Computed values

At the r2SCAN meta-GGA level, Ta8CuAu3 [#47] shows a bulk modulus of 202 GPa. According to r2SCAN meta-GGA, Ca3Lu2Ge5 [#62] has a bulk modulus of 65 GPa. According to r2SCAN+U, Lu2Sn2O7 [Fd-3m] has a bulk modulus of 192 GPa. According to r2SCAN+rVV10, Na5(CN2)2 [#12] has a bulk modulus of 31 GPa. At the r2SCAN meta-GGA level, La3As2S [Immm] shows a bulk modulus of 74 GPa. According to r2SCAN+rVV10, LiZnGaAs2 [#115] has a bulk modulus of 67 GPa. At the r2SCAN+rVV10 level, CdIn10GeTe13Se5 [#1] shows a bulk modulus of 24 GPa. According to DFT (PBEsol), Sc2Ni3Ga [#194] has a bulk modulus of 144 GPa. According to r2SCAN meta-GGA, Y6Cu23 [Fm-3m] has a bulk modulus of 106 GPa. At the r2SCAN meta-GGA level, Sc2HfZr6N9 [#162] shows a bulk modulus of 254 GPa. At the r2SCAN+U level, Li4Mn9O20 [P-1] shows a bulk modulus of 83 GPa. At the r2SCAN meta-GGA level, KCuTiSe2S [#63] shows a bulk modulus of 42 GPa.